Simulation summary

WC run on Ta2PtPd (Cmmm), +0.5% biaxial strain in the (001) plane finished: computed band-gap energy = 0.00 eV
mTASK run on rhombohedral Sn4PbSeTe4 (R3m) finished: computed band-gap energy = 0.76 eV
r²SCAN run on trigonal MgHg2Zn5S8 (P3m1) finished: average volume per atom = 21.4 A^3/atom
PET-OMat-S (machine-learned potential) run on tetragonal AgAlSnS4 (I-4) finished: average volume per atom = 24.8 A^3/atom
SevenNet-0 (machine-learned potential) run on rhombohedral ZnCrF6 (R-3) (remark: without LO-TO splitting) finished: highest Γ-point phonon frequency = 550 cm⁻¹
GGA-PBEsol run on orthorhombic Sm2Ag2ZnHgGa4 (C222) finished: D_calc = 8.796 g cm⁻³, average nearest-neighbor distance = 2.664 Å, length of lattice vector a = 6.155 Å, b-axis length = 10.63 Å, lattice constant c = 6.122 Å, Sm-site bond length averaged over the 16 nearest neighbours = 3.367 Å
PET-OMAD-S+D3(BJ) (machine-learned potential) run on MgCdHg2Se4 (P3m1) finished: C44 = 9.75 GPa, Poisson's ratio (Hill) = 0.403, polycrystalline longitudinal sound velocity = 3.226 km s⁻¹, isotropic aggregate VS = 1.301 km s⁻¹, θD from elastic constants = 146.1 K
GGA-PBEsol run on tetragonal MgHf2Sn (P4/mmm) finished: ρ(300 K) = 24.9 uOhm cm
HSE run on Sr2FeNbO6 (Fm-3m) (remark: not the ground state) finished: maximum spin magnetic moment on a single atom = 4.183 μ_B
HISS run on cubic Sn6SiO8 (F-43m), under 5 GPa finished: computed direct band gap = 2.330 eV
HISS run on tetragonal HfZrW2V4Ge4 (I4mm) finished: computed band-gap energy = 0.00 eV
HISS run on tetragonal NbPd2Al (P4/mmm) finished: average volume per atom = 15.0 A^3/atom
optB86b-vdW run on triclinic Po3Se4S2 (P1) (remark: doubtful) finished: electron effective mass = 0.21 m0
HSE run on tetragonal AgScSe2 (I-42d), using the AgInSe2 cell parameters finished: computed direct band gap = 2.984 eV
r2SCAN+rVV10 run on tetragonal Rb2MoI4Br2 (I4/mmm) finished: net magnetization = 0.22 Bohr magnetons per atom
r²SCAN run on TiCu3S4 (P-43m) (remark: doubtful: the average over energy may be far from the value at the Fermi level itself, and can even change the other way) finished: electronic DOS in a window of about ±0.2 eV centered on the Fermi energy = 0.997 states/eV per atom